Simulation summary

According to DFT (PBEsol), ordered Ga0.25Al0.75N [Pm] (ε_[100] = +2.4%, uniaxial) has a distance from N to its farthest first-shell neighbor of 1.961 Å and a ⟨ε⊥⟩ of -0.585 %.
At the MS2 level, Fe2NiSi [F-43m] shows an electronic density of states near the Fermi level (within about 0.2 eV) of 0.520 states/eV per atom, a mean magnitude of the group velocity on the Fermi surface of 4.430 10⁵ m/s, a DOS spin polarization near EF of -23.07 % and a maximum local spin moment of 2.643 μ_B.